Simulation summary

the reaction Ru(cyclo[C(CH2CH3)CCHCHCH])(dmpd)* → Ru(dmpd)* + cyclo[C(CH2CH3)CCHCHCH]* on Ru(10-15) (dmpd: 2,4-dimethylpentadienyl) was studied in rev-vdW-DF2 (remark: this method missed its lab check), where its activation barrier relative to the adsorbed reactant equals 0.91 eV.
ligand loss from Al(CH3CH(CH2)CH3)2Cl* to give Al(CH3CH(CH2)CH3)Cl* and CH3CH(CH2)CH3* on aluminum/nickel-terminated NiAl(110) was studied in RPBE//rev-vdW-DF2, where its activation barrier relative to the adsorbed reactant equals 0.27 eV and its transition-state energy referenced to the vapor-phase reactant equals 0.37 eV.
Within r2SCAN+rVV10, the reaction Sn* + F* + Hacac(g) → Sn(acac)* + HF(g) at a top Sn atom (originally bonded to 5 O and 1 F) on rutile-structured SnO2(110) after surface fluorination to 9.3 F/nm² (1.29 nm² surface cell) (remark: not checked against measurements; sensitive to the slab's thickness) is found to have a ΔE of ligand uptake of 0.04 eV.
CH2 on mono-Cl-terminated Si(100)-(2×1), both dimer atoms carrying one Cl each (adsorbed as the whole molecule, 0.85 per square nanometre) was studied in r2SCAN+rVV10 (remark: distant slab atoms move, so it may depend on the cell's size; at best metastable, as a reacted form is lower in r2SCAN+rVV10), where its surface deformation energy equals 2.21 eV, its adsorbate contribution to the deformation energy equals 0.22 eV, its interaction energy between the deformed adsorbate and the deformed surface equals -4.09 eV, its ΔEc,nl on adsorption (nonlocal dispersion term) equals -0.19 eV, its zero-point energy change upon adsorption (ΔZPE) equals 0.26 eV and its maximum adsorbate vibrational wavenumber (harmonic approximation) equals 3159 cm^-1.
the reaction CH3NC* → CH2NC* + H* on Ru/Si-terminated CsCl-type RuSi(110) was studied in rev-vdW-DF2 (remark: not checked against measurements), where its ΔE of reaction with adsorbates at infinite separation equals 0.76 eV.
a vacuum-separated ZrO2 (-111) slab containing 5 cation layers and constructed from the monoclinic structure (space group P21/c) (adsorbate density 1 H2O/44 Å² on each face) was studied in LDA on r2SCAN+rVV10 geometries (remark: the same calculation in r2SCAN+rVV10 missed its lab check), where its surface formation energy (mean of both faces, relative to the crystal and free H2O at 0 K) equals 0.7 J/m² and its average adsorption energy E_ads per H2O molecule, referenced to the clean slab (negative if favourable) equals -1.710 eV.
A surface Al atom (bonded to 3 O, and to O of the adsorbate; 0.5 Å above the adsorbate-free surface's top heavy atom) beside reacted acetic acid (split into C2H3O2 (on Al) and H (on O)) on bare α-Al2O3(0001) (coverage 0.73 per nm²) was studied in HSE06 ΔSCF on r2SCAN+rVV10 geometries (remark: other products may be lower), where its aluminum 2p3/2 core-electron binding energy shift (ΔCEBE) from the same level in the substrate equals 0.16 eV.
A C atom (bonded to 2 C and O, and to Ta of the surface) of intact adsorbed hexafluoroacetylacetone (enol) on bare, distorted (100) surface of cubic TaN (surface coverage 0.65 nm⁻²) was studied in r2SCAN ΔSCF on r2SCAN+rVV10 geometries (remark: its lab check passed, but had no case like this; the thin slab distorts; the surface is metastable, as it has a lower form; the slab is probably too thin, so it may be 0.4 eV off), where its carbon 1s electron binding energy below the Fermi level after calibration against a single experimental peak equals 286.40 eV.